Calculated properties

| compound | space group | case | theory | remark | result |
|---|---|---|---|---|---|
| gaseous AlOCl⁺ | - | doublet, cation of: chlorooxoaluminium | ωB97X-D3(BJ) | - | Al–O distance 1.704 Å; Al–Cl distance 1.990 Å; Cl–Al–O angle 180 degrees |
| Ge in place of one Zr atom 1.1 Å below the Si-terminated ZrSi2(021) surface | - | axes c < a < b, Ge relaxes off the site | RPBE on rescaled rev-vdW-DF2 geometries | the same calculation in rev-vdW-DF2 missed its lab check on pure metals; metastable, as a structure with a displaced host atom lies lower; reference state: metastable, as a structure with a displaced host atom lies lower | solute segregation energy (zero at the corresponding site 4.6 Å deep, negative where this site is more stable) -1.12 eV |
| reaction 3 Rh(acac)3(g) + 4 SiH3CH3(g) → Rh3Si4(s) + 9 CH3CCH(g) + 35/4 CH2CO(g) + 9/2 CO(g) + 12 H2(g) + 19/4 H2O(g) | - | acac: acetylacetonate | r2SCAN+rVV10//rev-vdW-DF2 | this method missed its lab check, putting depositions too far uphill | reaction energy (electronic) 36.29 eV; reaction free energy at 200 °C with each gas at 1 bar 9.05 eV; reaction free energy at 300 °C with each gas at 1 bar 4.14 eV; reaction free energy at 400 °C with each gas at 1 bar -0.75 eV |
| Co(CH3C(O)CHC(CH2)O)(acac) adsorbed on Al/Co-terminated CoAl(110) | - | acac: acetylacetonate | optB88-vdW//rev-vdW-DF2 | the same calculation in rev-vdW-DF2 missed its lab check; the program warned about an electronic state | E_form using solid Co and CH4, H2O and H2 gases as references 8.29 eV |
| dissociative electron capture by gaseous SiH2(CF3) to give SiH(CF3)⁻ and atomic hydrogen | - | - | B2GP-PLYP-D3(BJ)//ωB97X-D3(BJ) | not checked against measurements | thermochemical threshold at 0 K 1.11 eV |
| reaction Ti(N(CH3)2)2(NH2)* → Ti(N(CH3)2)2* + NH2* on N/Ti-terminated TiN(100) | - | - | RPBE//rev-vdW-DF2 | this method puts whole depositions too far uphill | energy change of the surface reaction, each species adsorbed on its own 0.87 eV |
| hydrogen–lanthanum neutral-atom pair in isolation | - | lowest electronic state found, relative to the separate atoms | scalar-relativistic PBE0 | not checked against measurements | pair interaction energy at an interatomic distance of 0.05 Å 10547.1 eV; pair interaction energy at an interatomic distance of 0.07 Å 6577.7 eV; pair interaction energy at an interatomic distance of 0.1 Å 3815.2 eV; pair interaction energy at an interatomic distance of 0.125 Å 2649.7 eV; pair interaction energy at an interatomic distance of 0.15 Å 1946.5 eV; pair interaction energy at an interatomic distance of 0.2 Å 1164.2 eV |
| the gas-phase dissociative electron attachment e⁻ + CH3CO → CMe + O⁻ | - | parent molecule: acetyl radical | PBE0-D3(BJ)//ωB97X-D3(BJ) | not checked against measurements | thermochemical threshold at 0 K 6.49 eV |
| polar orthorhombic (Pca21) ZrO2 with Ce on 6.25% of the cation sites | - | (111) film at -2% biaxial strain, one quasi-random Zr30Ce2O64 cell, uniform polarization reversal through the tetragonal structure | r2SCAN+rVV10 | - | transition-state volume per cation 33.92 Å^3; theoretical E_gap (at the transition state) 2.61 eV |
| clean monoclinic HfO2(-111) surface | - | O atom (bonded to Mo) of intact adsorbed MoO2Cl2, coverage 0.76 per nm² | r2SCAN on r2SCAN+rVV10 geometries | - | ground-state q_Bader(O) -0.73 e; net Bader charge of the core-ionized oxygen atom, core-hole charge included -0.48 e; increase in the adsorbate's Bader electron population with the core hole (an overestimate of the charge transfer) 0.40 |
| Mo(110), with half a layer of O in threefold hollows (2×1) | - | Mo atom (in F4Mo; bonded to 4 F, and to 2 O of the surface) of reacted MoF6 (split into F4Mo (on Mo and O) and 2 × F (on Mo)), coverage 0.89 per nm² | RPBE ΔSCF on r2SCAN+rVV10 geometries | not checked against measurements; other products may be lower; less sure for a transition metal in a compound | XPS chemical shift of Mo 3d5/2 vs. Mo bonded to 6 F in MoF6(g) (adsorbate-free surface work function added) -7.58 eV |
| adsorbate-free MgO(100) | - | recoil ejection of Mg from the surface, kick along the outward normal to the Mg atom, which has 5 Mg-O bonds to the surface and lies 0.04 Å below the highest atom, 1.41 nm² cell at 0 K, one trajectory after a recoil of 12.64 eV | r2SCAN molecular dynamics | - | maximum force opposing ejection of the Mg atom 5.47 eV/Å; outward normal displacement of Mg at peak force 1.52 Å; outgoing angle θ_out measured from the normal as the Mg gets clear of the surface 1 degrees; in-plane Ek of the Mg recoil as it escapes the surface 0.00 eV; slab KE as Mg clears the surface 0.88 eV; max. displacement in the slab as the Mg gets clear 0.31 Å |
| GeSi3 | P-4m2 | interstitial Fe (Fe_i), an ordered alloy | HSE06 | - | nearest-neighbour Fe–Si distance, charge state +1 2.45 Å |
| polar orthorhombic HfO2 (space group 29) with cation-site Y at 6.25% and compensating O vacancies on 1.56% of the O sublattice | - | (111) film at +2% biaxial strain, one quasi-random Hf30Y2O63 cell, single domain, axis 1 the long one and 3 along the polarization as counted from fluorite | r2SCAN+rVV10 | not checked against measurements | substrate-clamped piezoelectric constant d33,f in the out-of-plane direction -0.10 pm/V |
| encounter complex for gas-phase conversion of MoOCl4 and AlH3 into MoH(O)Cl3 and AlH2Cl by ligand exchange | - | singlet | r2SCAN-D4//ωB97X-D3(BJ) | not checked against measurements | ΔH_298 with respect to the isolated reactants -86.3 kJ mol⁻¹ |
| Cl_O in a-InGaZnO4 | - | at an O site originally bonded to Zn at 1.97 Å, Ga at 2.01 Å, In at 2.11 Å, In at 2.54 Å, Fermi level at the conduction band minimum, against ½Cl2 and ½O2 | HSE06 (relaxed in HSE06) | a learned potential made the glass; not checked against measurements; one site in one model; includes a lasting rearrangement of the glass | ΔEf (charge -1) 3.16 eV |